First-principles data

At the HISS level, interstitial H near the interface of amorphous Al2O3 on monolayer MoS2 (0.4 Å into the amorphous Al2O3 from interface 1, bonded to 1 O at charge +1, bonded to 1 S at charge -1) (remark: one site in one model; shallow levels aren't counted) shows a stable charge state across the band gap of monolayer MoS2 of 1 e.
At the HSE06+D3(BJ) level, an S vacancy with added NH near the interface of amorphous SiO2 on single-layer MoS2 (defect depth 1.5 Å from interface 1, host monolayer MoS2) (remark: one site in one model; shallow levels aren't counted) shows a stable charge state across the band gap of monolayer MoS2 of 0.00 e.
According to HISS, V_S + O near the interface of amorphous HfO2 on single-layer MoS2 (defect depth 1.5 Å from interface 1, host monolayer MoS2) (remark: one site in one model; shallow levels aren't counted) has a stable charge state across the band gap of monolayer MoS2 of 0.00 e.